{"compound": "Bi3Y4Te", "space_group": "I4/mmm", "method": "r2SCAN+rVV10", "theoretical band gap [eV]": 0.0}
{"compound": "In2SrSe2S2", "space_group": "Cccm", "method": "HSE06", "theoretical band gap [eV]": 2.9}
{"compound": "HfLa2SrO6", "space_group": "R3", "method": "HSE06", "theoretical band gap [eV]": 5.7}
{"compound": "K2Zr(C2O4)3·2H2O", "space_group": "C2/c", "method": "HSE06", "theoretical band gap [eV]": 4.4}